With DFT-r2SCAN, we obtain for monoclinic intermetallic Mg2MnAu8 (space group C2/m, No. 12) a field gradient Vzz (Mg) of 0.40 ×10²¹ V/m², a field gradient's asymmetry (Mg) of 0.39, a quadrupole coupling size (Mg) of 1.92 MHz, a highest NQR line (Mg) of 0.561 MHz, a field gradient Vzz (Mn) of -1.09 ×10²¹ V/m² and a field gradient's asymmetry (Mn) of 0.62.
Calculations on orthorhombic intermetallic NiAu14In (space group Amm2, No. 38) with DFT-r2SCAN yield a calculated band gap of 0.0 eV.
Calculations on monoclinic rubidium uranium plutonium oxide Rb4U3PuO12 (space group C2/m, No. 12) with r2SCAN+U yield a mean Bader charge (Rb) of 0.84 e, a mean Bader charge (U) of 2.89 e, a mean Bader charge (Pu) of 2.49 e and a mean Bader charge (O) of -1.21 e.
Calculations on tetragonal lanthanum zinc germanide LaZn4Ge3 (space group P4/mmm, No. 123) with DFT-r2SCAN yield a resistivity times mean free path along worst axis of 52.2 ×10⁻¹⁶ Ω m².
With r2SCAN shifted to the HSE06 gap, we obtain for orthorhombic sodium scandium boride NaScB14 (space group Imma, No. 74) a calculated onset above band gap of 1.09 eV, an onset of direct absorption at 10 per μm of 2.37 eV, a direct absorption at 589 nm of 0.27 per μm and an efficiency of an ideal solar cell 0.5 μm thick by direct absorption of 9.7 %.
With DFT-r2SCAN, we obtain for Th3N4 (space group R-3m) a hole mass (in the ab plane) of 0.74 m_e and a hole mass (along c) of 32 m_e.
With DFT-r2SCAN, we obtain for RuPd2Pt (space group P4mm) an absorption of a small sphere in water (400 to 700 nm) of 8.7 μm²/μm³ and an absorption of a small sphere in water (700 to 1350 nm) of 1.7 μm²/μm³.
Calculations on tetragonal sodium lithium indium telluride NaLiIn2Te4 (space group I-4, No. 82) with r2SCAN+rVV10 yield a volume of 35 Å³/atom.